crystal, space group, system, theory, remark, result, measured
NiAl, "P4/mmm, tetragonal", -, revPBE, -, calculated VBM–CBM gap 0.00 eV, "NiAl (CsCl structure, Pm-3m): band gap = 0 eV (metallic, no gap)"
CaB6 (calcium hexaboride), "Pm-3m, cubic", "v_Ca[0], 56-atom supercell, B-rich conditions", SCAN, doubtful: it includes the strain energy of another functional's geometry, formation enthalpy 2.04 eV, -